First-principles data

LC-ωPBE-D3(BJ)/SMD//B3LYP-D4 gives HF attack on a SiF3-OSi(OH)2F cluster representing SiO2 with Si–O bond rupture in aqueous medium (explicit solvation by 3 further H2O, 1 mol dm⁻³ etchant, by an associative mechanism) (remark: this method missed its lab check) a relative Gibbs energy of TS4 (Si-O bond breaking, 25 °C, separated reactants set to zero) of 15.2 kJ mol⁻¹ and a relative free energy of the product complex (PC) at 25 °C, with the sum of the isolated reactants set to zero of 8.3 kJ mol⁻¹.

PBE0-D3(BJ)/SMD//B3LYP-D4 gives F⁻ attack on a GeF3-OGe(OH)3 cluster representing GeO2 with Ge–O bond rupture in aqueous medium (explicit solvation by 3 further H2O, 1 mol dm⁻³ etchant, by an associative mechanism) (remark: this method missed its lab check) a relative Gibbs energy of TS4 (Ge-O bond breaking, 25 °C, separated reactants set to zero) of -46.1 kJ mol⁻¹ and a relative free energy of the product complex (PC) at 25 °C, with the sum of the isolated reactants set to zero of -71.4 kJ mol⁻¹.

PBE0-D3(BJ)/SMD//B3LYP-D4 gives the aqueous cleavage of the Si-Si bond of SiH3-SiH3 (a cluster model of silicon) by water (helped by ethylenediamine) (3 further explicit waters, etchant at 1 mol/L, associative path) (remark: this method missed its lab check) a free energy of TS4 (2 hydrogen transfers) relative to the isolated reactants at 25 °C of 62.4 kJ mol⁻¹ and a relative free energy of the product complex (PC) at 25 °C, with the sum of the isolated reactants set to zero of -43.6 kJ mol⁻¹.

ωB97M-V/C-PCM//B3LYP-D4 gives the silicon nitride wet-etch step in which water, aided by H3PO4, cleaves the Si–N bond of Si(OH)2-NH in the ring cluster model Si(OH)2NH(SiH2NH)2 in aqueous solution (explicit solvation by 3 further H2O, 1 mol dm⁻³ etchant, by an associative mechanism) (remark: this method missed its lab check) a relative Gibbs energy of TS4 (Si-N bond breaking, 25 °C, separated reactants set to zero) of 41.5 kJ mol⁻¹ and a relative free energy of the product complex (PC) at 25 °C, with the sum of the isolated reactants set to zero of -19.4 kJ mol⁻¹.

r2SCAN-D4/SMD//B3LYP-D4 predicts that Si nitride Si-N bond cleavage by HF2⁻ (Si(NH2)(OH)2-N(SiH3)2 cluster, aqueous phase) (explicit solvation by 3 further H2O, 1 mol dm⁻³ etchant, by an associative mechanism) (remark: this method missed its lab check) has a relative Gibbs energy of TS4 (Si-N bond breaking, 25 °C, separated reactants set to zero) of 25.4 kJ mol⁻¹ and a relative free energy of the product complex (PC) at 25 °C, with the sum of the isolated reactants set to zero of -58.9 kJ mol⁻¹.

r2SCAN-D4/SMD//B3LYP-D4 predicts that the silicon nitride wet-etch step in which water, aided by H3PO4, cleaves the Si–N bond of Si(NH2)2-NH in the ring cluster model Si(NH2)2NH(SiH2NH)2 in aqueous solution (explicit solvation by 3 further H2O, 1 mol dm⁻³ etchant, by an associative mechanism) (remark: this method missed its lab check) has a ΔG_TS4 relative to the sum of the isolated reactants (H transfer, T = 25 °C) of -30.5 kJ mol⁻¹, a free energy of the adduct INT4 relative to the isolated reactants at 25 °C of -38.8 kJ mol⁻¹, a Gibbs energy change from the separated reactants to the fifth transition state (Si–N bond rupture) at 25 °C of -27.3 kJ mol⁻¹ and a relative free energy of the product complex (PC) at 25 °C, with the sum of the isolated reactants set to zero of -94.2 kJ mol⁻¹.

ωB97M-V/C-PCM//B3LYP-D4 gives the reaction of water with GeF3-OSiH3 (SiGe oxide cluster model) that breaks the Ge–O bond in aqueous solution (3 additional explicit water molecules, pure water, associative mechanism) (remark: this method missed its lab check) a relative Gibbs energy of TS4 (Ge-O bond breaking, 25 °C, separated reactants set to zero) of -1.9 kJ mol⁻¹ and a relative free energy of the product complex (PC) at 25 °C, with the sum of the isolated reactants set to zero of -12.3 kJ mol⁻¹.

LC-ωPBE-D3(BJ)/SMD//B3LYP-D4 predicts that F⁻ attack on a GeF3-SnH3 cluster representing GeSn with Ge–Sn bond rupture in aqueous medium (explicit solvation by 3 further H2O, 1 mol dm⁻³ etchant, by an associative mechanism) (remark: this method missed its lab check) has a G_rel (TS4, Ge-O formation, 25 °C, zero at separated reactants) of 131.4 kJ mol⁻¹, a Gibbs energy of the fourth intermediate relative to the separated reactants (with the bond broken and a new group on the center, 25 °C) of 97.7 kJ/mol, a G_rel of the fifth TS (2 H transfers) at 25 °C, referenced to the free reactants of 110.7 kJ mol⁻¹ and a relative free energy of the product complex (PC) at 25 °C, with the sum of the isolated reactants set to zero of 2.3 kJ mol⁻¹.

LC-ωPBE-D3(BJ)/SMD//B3LYP-D4 gives HF attack on a SiF3-SnH3 cluster representing SiGeSn with Si–Sn bond rupture in aqueous medium (explicit solvation by 3 further H2O, 1 mol dm⁻³ etchant, by an associative mechanism) (remark: this method missed its lab check; in ωB97M-V/SMD it lies below a neighboring minimum, so is no barrier from that side) a ΔG_TS4 relative to the sum of the isolated reactants (H transfer, T = 25 °C) of 50.3 kJ mol⁻¹.

PBE0-D3(BJ)/SMD//B3LYP-D4 predicts that the SiF3-OAs(OH)2 + OH⁻ reaction in water (Si–O cleavage, cluster model of arsenic-doped oxide) (explicit solvation by 3 further H2O, 1 mol dm⁻³ etchant, by an associative mechanism) (remark: this method missed its lab check; in ωB97M-V/SMD it lies below a neighboring minimum, so is no barrier from that side) has a ΔG_TS4 relative to the sum of the isolated reactants (H transfer, T = 25 °C) of -13.4 kJ mol⁻¹ and a Gibbs energy of the fifth transition state relative to the separated reactants (Si-O breaks and H transfer, 25 °C) of -17.6 kJ/mol.

PBE0-D3(BJ)/SMD//B3LYP-D4 predicts that the aqueous cleavage of the Si-Si bond of SiH(NH2)2-SiH3 (a cluster model of silicon-rich nitride) by HF2⁻ (explicit solvation by 3 further H2O, 1 mol dm⁻³ etchant, by an associative mechanism) (remark: this method missed its lab check) has a ΔG_TS4 relative to the sum of the isolated reactants (H transfer, T = 25 °C) of 1.5 kJ mol⁻¹ and a relative free energy of the product complex (PC) at 25 °C, with the sum of the isolated reactants set to zero of -110.5 kJ mol⁻¹.

ωB97M-V/C-PCM//B3LYP-D4 gives the aqueous cleavage of the Si-O bond of Si(OPO(OH)2)(OSiH3)2-OSiH3 (a cluster model of SiO2) by water (3 further explicit waters, in pure water, associative path) (remark: this method missed its lab check) a relative Gibbs energy of TS4 (Si-O bond breaking, 25 °C, separated reactants set to zero) of 45.0 kJ mol⁻¹ and a relative free energy of the product complex (PC) at 25 °C, with the sum of the isolated reactants set to zero of 3.4 kJ mol⁻¹.

ωB97M-V/C-PCM//B3LYP-D4 predicts that HF2⁻ attack in aqueous solution that breaks the Si–Si bond of SiF-Si below the dimer of a nine-atom Si(100) cluster passivated with hydrogen (explicit solvation by 3 further H2O, 1 mol dm⁻³ etchant, by an associative mechanism) (remark: this method missed its lab check; in ωB97M-V/SMD it lies below a neighboring minimum, so is no barrier from that side) has a free energy of TS4 (2 hydrogen transfers) relative to the isolated reactants at 25 °C of 46.7 kJ mol⁻¹.

ωB97M-V/C-PCM//B3LYP-D4 predicts that the aqueous cleavage of the Si-N bond of SiH(NH2)2-NHSiH3 (a cluster model of hydrogen-rich nitride or polysilazane) by water (helped by H3PO4) (3 further explicit waters, etchant at 1 mol/L, associative path) (remark: this method missed its lab check; in ωB97M-V/SMD it lies below a neighboring minimum, so is no barrier from that side) has a ΔG_TS4 relative to the sum of the isolated reactants (H transfer, T = 25 °C) of -33.2 kJ mol⁻¹, a Gibbs energy of the sixth transition state relative to the separated reactants (H transfer, 25 °C) of -1.5 kJ/mol and a Gibbs energy of the seventh transition state relative to the separated reactants (H transfer, 25 °C) of 2.9 kJ/mol.

LC-ωPBE-D3(BJ)/SMD//B3LYP-D4 predicts that the SiF3-OB(OH)2 + HF reaction in water (Si–O cleavage, borosilicate glass cluster model) (explicit solvation by 3 further H2O, 1 mol dm⁻³ etchant, by an associative mechanism) (remark: this method missed its lab check) has a relative Gibbs energy of TS4 (Si-O bond breaking, 25 °C, separated reactants set to zero) of 11.7 kJ mol⁻¹ and a relative free energy of the product complex (PC) at 25 °C, with the sum of the isolated reactants set to zero of -11.9 kJ mol⁻¹.

LC-ωPBE-D3(BJ)/SMD//B3LYP-D4 gives hydrolytic Si–N scission mediated by aqueous H2SO4 in a Si(NHSiH3)2F-NHSiH3 cluster representing silicon nitride (1 M pre-complexed etchant, +3 explicit H2O, associative route) (remark: this method missed its lab check) a free energy of TS4 (2 hydrogen transfers) relative to the isolated reactants at 25 °C of 14.9 kJ mol⁻¹, a free energy of the adduct INT4 relative to the isolated reactants at 25 °C of -1.1 kJ mol⁻¹, a relative Gibbs energy of intermediate 5 (adduct, 25 °C, separated reactants = 0) of -6.6 kJ mol⁻¹, a Gibbs energy change from the separated reactants to the fifth transition state (Si–O bond rupture) at 25 °C of 20.8 kJ mol⁻¹, a free energy of the sixth intermediate, an adduct, with respect to the isolated reactants at 25 °C of 4.9 kJ mol⁻¹ and a free energy of the seventh intermediate, an adduct, with respect to the isolated reactants at 25 °C of -10.8 kJ mol⁻¹.

PBE0-D3(BJ)/SMD//B3LYP-D4 predicts that the splitting of SiF3-OSiH3 (model cluster for SiO2) at its Si–O bond by the OH⁻ anion together with the N(CH3)4⁺ cation in aqueous medium (1 M pre-complexed etchant, +3 explicit H2O, associative route) (remark: this method missed its lab check) has a relative Gibbs energy of TS4 (Si-O bond breaking, 25 °C, separated reactants set to zero) of -11.6 kJ mol⁻¹ and a relative free energy of the product complex (PC) at 25 °C, with the sum of the isolated reactants set to zero of -70.2 kJ mol⁻¹.

r2SCAN-D4/SMD//B3LYP-D4 predicts that the oxidation by H2O2(aq) combined with F⁻ of the germanium-silicon bond in the Ge(SiH3)(OH)2-SiH3 cluster used to model SiGe (stepwise oxidation mechanism, with 3 additional explicit waters, etchant as a preformed complex at 1 M) (remark: this method missed its lab check) has a Gibbs energy of the fourth transition state relative to the separated reactants (Ge-O forms, O-O breaks and 2 H transfers, 25 °C) of 37.3 kJ/mol and a relative free energy of the product complex (PC) at 25 °C, with the sum of the isolated reactants set to zero of -448.7 kJ mol⁻¹.

PBE0-D3(BJ)/SMD//B3LYP-D4 gives the aqueous cleavage of the Si-N bond of SiF3-N(SiH3)2 (a cluster model of silicon nitride) by HO2⁻ (keeping its O-O bond) (explicit solvation by 3 further H2O, 1 mol dm⁻³ etchant, by an associative mechanism) (remark: this method missed its lab check) a relative Gibbs energy of TS4 (Si-N bond breaking, 25 °C, separated reactants set to zero) of -33.6 kJ mol⁻¹ and a relative free energy of the product complex (PC) at 25 °C, with the sum of the isolated reactants set to zero of -72.2 kJ mol⁻¹.

PBE0-D3(BJ)/SMD//B3LYP-D4 predicts that Si nitride Si-N bond cleavage by NH2O⁻ (SiF3-N(SiH3)2 cluster, aqueous phase) (explicit solvation by 3 further H2O, 1 mol dm⁻³ etchant, by an associative mechanism) (remark: this method missed its lab check) has a G_rel (TS4, Si-O formation, 25 °C, zero at separated reactants) of -31.8 kJ mol⁻¹, a free energy of the adduct INT4 relative to the isolated reactants at 25 °C of -54.7 kJ mol⁻¹, a G(TS5) − G(separated reactants) for H transfer at 25 °C of -45.6 kJ mol⁻¹, a relative Gibbs energy of intermediate 5 (adduct, 25 °C, separated reactants = 0) of -52.2 kJ mol⁻¹ and a relative free energy of the product complex (PC) at 25 °C, with the sum of the isolated reactants set to zero of -86.8 kJ mol⁻¹.

ωB97M-V/C-PCM//B3LYP-D4 predicts that the aqueous cleavage of the Si-O bond of Si(OH)2F-OSiH3 (a cluster model of SiO2) by water (helped by acetic acid) (explicit solvation by 3 further H2O, 1 mol dm⁻³ etchant, by an associative mechanism) (remark: this method missed its lab check) has a relative Gibbs energy of TS4 (Si-O bond breaking, 25 °C, separated reactants set to zero) of 56.3 kJ mol⁻¹ and a relative free energy of the product complex (PC) at 25 °C, with the sum of the isolated reactants set to zero of 29.4 kJ mol⁻¹.

ωB97M-V/SMD//B3LYP-D4 predicts that the Sn–O bond-breaking reaction of HF with the Sn(CH3)(OH)2-OSn(OH)2CH3 cluster (Sn-oxo photoresist model) in water (3 extra explicit H2O, [etchant] = 1 M, incoming ligand coordinates to the metal first) (remark: this method missed its lab check; no saddle was found, so a constrained structure stands in for it; includes the metal's uptake of water; the metal may hold too few waters; forms with a further bridge, which can be much lower, were left out) has a relative Gibbs energy of TS4 (Sn-O bond breaking, 25 °C, separated reactants set to zero) of -1.5 kJ mol⁻¹.

ωB97M-V/C-PCM//B3LYP-D4 predicts that H3PO4 attack on a Zr(OH)3-OZr(OH)3 cluster representing ZrO2 with Zr–O bond rupture in aqueous medium (3 extra explicit H2O, [etchant] = 1 M, incoming ligand coordinates to the metal first) (remark: this method missed its lab check; no saddle was found, so a constrained structure stands in for it; includes the metal's uptake of water; the metal may hold too few waters; forms with a further bridge, which can be much lower, were left out) has a relative Gibbs energy of TS4 (Zr-O bond breaking, 25 °C, separated reactants set to zero) of -57.2 kJ mol⁻¹.

LC-ωPBE-D3(BJ)/SMD//B3LYP-D4 gives the Si–N scission reaction between F⁻ and a water-solvated silicon nitride cluster (Si(NH2)F2-NH2) (explicit solvation by 3 further H2O, 1 mol dm⁻³ etchant, by an associative mechanism) (remark: this method missed its lab check) a G_rel (TS4, Si-F formation, 25 °C, zero at separated reactants) of 33.2 kJ mol⁻¹, a free energy of the adduct INT4 relative to the isolated reactants at 25 °C of -8.4 kJ mol⁻¹, a G(TS5) − G(separated reactants) for H transfer at 25 °C of -7.0 kJ mol⁻¹, a relative Gibbs energy of intermediate 5 (adduct, 25 °C, separated reactants = 0) of -12.3 kJ mol⁻¹, a Gibbs energy of the sixth transition state relative to the separated reactants (H transfer, 25 °C) of -0.8 kJ/mol and a free energy of the sixth intermediate, an adduct, with respect to the isolated reactants at 25 °C of -2.1 kJ mol⁻¹.

LC-ωPBE-D3(BJ)/SMD//B3LYP-D4 predicts that the Si–N scission reaction between F⁻ and a water-solvated silicon nitride cluster (Si(NH2)(OH)2-NH2) (explicit solvation by 3 further H2O, 1 mol dm⁻³ etchant, by an associative mechanism) (remark: this method missed its lab check) has a relative Gibbs energy of TS4 (Si-N bond breaking, 25 °C, separated reactants set to zero) of 37.8 kJ mol⁻¹ and a relative free energy of the product complex (PC) at 25 °C, with the sum of the isolated reactants set to zero of -5.6 kJ mol⁻¹.

ωB97M-V/C-PCM//B3LYP-D4 gives the aqueous cleavage of the Si-Ge bond of Si(GeH3)F2-GeH3 (a cluster model of SiGe) by HF2⁻ (3 further explicit waters, etchant at 1 mol/L, associative path) (remark: this method missed its lab check) a ΔG_TS4 relative to the sum of the isolated reactants (H transfer, T = 25 °C) of 5.8 kJ mol⁻¹ and a relative free energy of the product complex (PC) at 25 °C, with the sum of the isolated reactants set to zero of -120.9 kJ mol⁻¹.

PBE0-D3(BJ)/SMD//B3LYP-D4 gives the wet chemical oxidation of the In-P bond in InP (cluster model In(OH)2(H2O)-PH2) by aqueous H2O2 (stepwise oxidation mechanism, 3 additional explicit waters, etchant concentration 1 mol/L) (remark: this method missed its lab check; includes the metal's uptake of water; the metal may hold too few waters) a G_rel (TS4, In-O formation, 25 °C, zero at separated reactants) of -308.6 kJ mol⁻¹, a Gibbs energy of the fourth intermediate relative to the separated reactants (with the bond whole and a new group other than water on the metal after the oxidant has split, 25 °C) of -330.1 kJ/mol, a G_rel of the fifth TS (2 H transfers) at 25 °C, referenced to the free reactants of -295.9 kJ mol⁻¹, a Gibbs energy of the fifth intermediate relative to the separated reactants (with the bond whole and a new group other than water on the metal after the oxidant has split, 25 °C) of -299.9 kJ/mol, a ΔG(TS6, In–P cleavage) vs. separated reactants at 25 °C of -270.1 kJ mol⁻¹ and a relative free energy of the product complex (PC) at 25 °C, with the sum of the isolated reactants set to zero of -355.7 kJ mol⁻¹.

ωB97M-V/C-PCM//B3LYP-D4 gives the breaking of the Si-O bond in a cluster model of SiO2, SiF3-OSi(OH)F2, on reaction with OH⁻ in the aqueous phase (explicit solvation by 3 further H2O, 1 mol dm⁻³ etchant, by an associative mechanism) (remark: this method missed its lab check) a Gibbs energy of the fourth transition state relative to the separated reactants (Si-O breaks and 3 H transfers, 25 °C) of -44.4 kJ/mol and a relative free energy of the product complex (PC) at 25 °C, with the sum of the isolated reactants set to zero of -97.3 kJ mol⁻¹.

ωB97M-V/C-PCM//B3LYP-D4 gives the Si–N scission reaction between F⁻ and a water-solvated silicon nitride cluster (Si(NH2)F2-N(SiH3)2) (explicit solvation by 3 further H2O, 1 mol dm⁻³ etchant, by an associative mechanism) (remark: this method missed its lab check) a TS4 free energy referenced to the infinitely separated reactants (Si–N bond rupture and H transfer, 25 °C) of 28.4 kJ mol⁻¹ and a relative free energy of the product complex (PC) at 25 °C, with the sum of the isolated reactants set to zero of -33.3 kJ mol⁻¹.

ωB97M-V/SMD//B3LYP-D4 gives hydrolytic Si–N scission mediated by aqueous H3PO4 in a Si(NHSiH3)(OH)2-NHSiH3 cluster representing silicon nitride (explicit solvation by 3 further H2O, 1 mol dm⁻³ etchant, by an associative mechanism) (remark: this method missed its lab check) a relative Gibbs energy of TS4 (Si-N bond breaking, 25 °C, separated reactants set to zero) of 20.4 kJ mol⁻¹ and a relative free energy of the product complex (PC) at 25 °C, with the sum of the isolated reactants set to zero of -28.2 kJ mol⁻¹.

ωB97M-V/SMD//B3LYP-D4 gives the aqueous cleavage of the Sn-O bond of Sn(OH)3-OSn(OH)3 (a cluster model of SnO2) by oxalic acid (3 further explicit waters, etchant at 1 mol/L, a path on which the metal first binds the new group) (remark: this method missed its lab check; no saddle was found, so a constrained structure stands in for it; includes the metal's uptake of water; the metal may hold too few waters; forms with a further bridge, which can be much lower, were left out) a relative Gibbs energy of TS4 (Sn-O bond breaking, 25 °C, separated reactants set to zero) of -99.6 kJ mol⁻¹.

LC-ωPBE-D3(BJ)/SMD//B3LYP-D4 gives the splitting of SiF3-OSi(OH)3 (model cluster for SiO2) at its Si–O bond by the OH⁻ anion together with the N(CH3)4⁺ cation in aqueous medium (1 M pre-complexed etchant, +3 explicit H2O, associative route) (remark: this method missed its lab check; the vibrations don't confirm a saddle) a relative Gibbs energy of TS4 (Si-O bond breaking, 25 °C, separated reactants set to zero) of -37.1 kJ mol⁻¹.